* Nb2Ti4Cu3 in P-3m1, #164: DFT-PBEsol theoretical density 7.069 g/cm³, mean nearest-neighbour (NN) spacing 2.640 angstrom, unit-cell parameter a 4.329 angstrom, lattice constant c 8.218 angstrom, avg. 1NN shell distance (Cu site) 2.812 angstrom
* Ti2AlC in R3m, #160: DFT (r2SCAN) theoretical density 4.035 g/cm³, mean nearest-neighbour (NN) spacing 2.297 angstrom, unit-cell parameter a 3.049 angstrom, lattice constant c 20.66 angstrom, ⟨d_NN⟩ (Al site, 13-fold coordination) 3.009 angstrom; vs measured: Ti2AlC (211 MAX phase, P63/mmc): density 4.1 g/cm³
* TaWTi3C5 in R3m, #160: DFT (r2SCAN) theoretical density 9.074 g/cm³, mean nearest-neighbour (NN) spacing 2.177 angstrom, unit-cell parameter a 3.086 angstrom, lattice constant c 37.84 angstrom, ⟨d_NN⟩ (Ta site, 6-fold coordination) 2.204 angstrom
* Mn5Ga2Ge in I-4m2, #119: DFT-PBEsol (remark: not the ground state) theoretical density 8.291 g/cm³, mean nearest-neighbour (NN) spacing 2.541 angstrom, unit-cell parameter a 3.713 angstrom, lattice constant c 14.14 angstrom, ⟨d_NN⟩ (Ge site, 12-fold coordination) 2.575 angstrom
* CrCu5 in Cmmm, #65: DFT-PBEsol theoretical density 8.639 g/cm³, mean nearest-neighbour (NN) spacing 2.527 angstrom, unit-cell parameter a 3.667 angstrom, unit cell dimension b 10.76 angstrom, lattice constant c 3.603 angstrom, ⟨d_NN⟩ (Cu site, 12-fold coordination) 2.557 angstrom
* CoNi7 in Fm-3m, #225, (001) biaxial strain, ε = -1%: DFT-PBEsol theoretical density 9.487 g/cm³, mean nearest-neighbour (NN) spacing 2.423 angstrom, minimum first-shell distance around Co 2.423 angstrom, longest Co–neighbour distance in the first coordination sphere 2.449 angstrom, strain perpendicular to the (001) plane 1.131 %
* Hf5TaNbC3 in P3m1, #156: DFT (r2SCAN) theoretical density 12.24 g/cm³, mean nearest-neighbour (NN) spacing 2.352 angstrom, unit-cell parameter a 3.211 angstrom, lattice constant c 18.26 angstrom, ⟨d_NN⟩ (Nb site, 6-fold coordination) 3.004 angstrom
* TaNb2WS8 in Imm2, #44: r2SCAN+rVV10 theoretical density 5.885 g/cm³, mean nearest-neighbour (NN) spacing 2.447 angstrom, unit-cell parameter a 3.295 angstrom, unit cell dimension b 24.16 angstrom, lattice constant c 5.721 angstrom, ⟨d_NN⟩ (S site, 3-fold coordination) 2.455 angstrom
* CuSiO3 in R-3, #148: DFT-PBEsol theoretical density 5.218 g/cm³, mean nearest-neighbour (NN) spacing 1.816 angstrom, unit-cell parameter a 4.733 angstrom, lattice constant c 13.74 angstrom, ⟨d_NN⟩ (Cu site, 3-fold coordination) 2.000 angstrom
* Mg3BeN2O in P4/mmm, #123: DFT (r2SCAN) theoretical density 2.924 g/cm³, mean nearest-neighbour (NN) spacing 1.829 angstrom, unit-cell parameter a 3.076 angstrom, lattice constant c 7.558 angstrom, avg. 1NN shell distance (Mg site) 2.171 angstrom
* Nb2CoAl4 in Cm, #8, collinear AFM, moments changing sign from one (010) plane to the next: DFT (r2SCAN) theoretical density 5.445 g/cm³, mean nearest-neighbour (NN) spacing 2.607 angstrom
* CdHgGe2P3As in P1: DFT (r2SCAN) theoretical density 5.622 g/cm³, mean nearest-neighbour (NN) spacing 2.405 angstrom, unit-cell parameter a 5.782 angstrom, unit cell dimension b 5.820 angstrom, lattice constant c 6.835 angstrom, ⟨d_NN⟩ (Cd site, 4-fold coordination) 2.580 angstrom
* Ag3AsO3 in R3c, #161: DFT (r2SCAN) theoretical density 7.467 g/cm³, mean nearest-neighbour (NN) spacing 1.978 angstrom, unit-cell parameter a 8.066 angstrom, lattice constant c 10.57 angstrom, ⟨d_NN⟩ (O site, 4-fold coordination) 2.215 angstrom
* Ru2Te in P63/mmc, #194: DFT (r2SCAN) theoretical density 10.32 g/cm³, mean nearest-neighbour (NN) spacing 2.604 angstrom, unit-cell parameter a 4.080 angstrom, lattice constant c 7.364 angstrom, ⟨d_NN⟩ (Ru site, 7-fold coordination) 2.644 angstrom
* Zr2GeC MAX phase in P63/mmc: DFT (r2SCAN) theoretical density 6.697 g/cm³, mean nearest-neighbour (NN) spacing 2.456 angstrom, unit-cell parameter a 3.343 angstrom, lattice constant c 13.69 angstrom, ⟨d_NN⟩ (Ge site, 12-fold coordination) 3.115 angstrom
* HfFeIr6 in Fm-3m, #225: DFT (r2SCAN) (remark: not the ground state) theoretical density 19.61 g/cm³, mean nearest-neighbour (NN) spacing 2.749 angstrom, unit-cell parameter a 7.775 angstrom, ⟨d_NN⟩ (Fe site, 12-fold coordination) 2.749 angstrom
* MnFe2Pb3 in Cmmm, #65: DFT-PBEsol theoretical density 11.01 g/cm³, mean nearest-neighbour (NN) spacing 2.682 angstrom, unit-cell parameter a 4.219 angstrom, unit cell dimension b 16.35 angstrom, lattice constant c 3.445 angstrom, ⟨d_NN⟩ (Pb site, 12-fold coordination) 3.115 angstrom
* Mg2PdAl in P63/mmc: DFT (r2SCAN) theoretical density 4.200 g/cm³, mean nearest-neighbour (NN) spacing 2.694 angstrom, unit-cell parameter a 4.395 angstrom, lattice constant c 8.602 angstrom, ⟨d_NN⟩ (Pd site, 11-fold coordination) 2.805 angstrom
* ZrSnO4 in Pmm2: hybrid DFT (HSE06) theoretical density 6.090 g/cm³, mean nearest-neighbour (NN) spacing 2.070 angstrom, unit-cell parameter a 6.792 angstrom, unit cell dimension b 6.826 angstrom, lattice constant c 6.444 angstrom
* SnPSe in Pnna, #52: r2SCAN+rVV10 theoretical density 4.567 g/cm³, mean nearest-neighbour (NN) spacing 2.425 angstrom, unit-cell parameter a 5.312 angstrom, unit cell dimension b 10.60 angstrom, lattice constant c 11.81 angstrom, ⟨d_NN⟩ (P site, 3-fold coordination) 2.440 angstrom
* Ru3Ni5 in Cmmm, #65: DFT (r2SCAN) theoretical density 10.59 g/cm³, mean nearest-neighbour (NN) spacing 2.534 angstrom, unit-cell parameter a 7.202 angstrom, unit cell dimension b 7.218 angstrom, lattice constant c 3.599 angstrom, ⟨d_NN⟩ (Ru site, 12-fold coordination) 2.550 angstrom
* LiNa2AgO2 in I4/mmm, #139: DFT-PBEsol theoretical density 3.634 g/cm³, mean nearest-neighbour (NN) spacing 2.027 angstrom, unit-cell parameter a 4.829 angstrom, lattice constant c 7.555 angstrom, ⟨d_NN⟩ (Li site, 14-fold coordination) 2.981 angstrom
* C4H8N12S6 in P21/c, #14: rVV10 theoretical density 1.847 g/cm³, mean nearest-neighbour (NN) spacing 1.297 angstrom, unit-cell parameter a 9.192 angstrom, unit cell dimension b 8.887 angstrom, lattice constant c 11.94 angstrom, angle β between the conventional lattice vectors a and c 129.8 degrees
* Pb3CdS4 in Pmm2, #25: DFT (r2SCAN) theoretical density 6.988 g/cm³, mean nearest-neighbour (NN) spacing 2.757 angstrom, unit-cell parameter a 4.185 angstrom, unit cell dimension b 11.63 angstrom, lattice constant c 4.211 angstrom, ⟨d_NN⟩ (Cd site, 4-fold coordination) 2.680 angstrom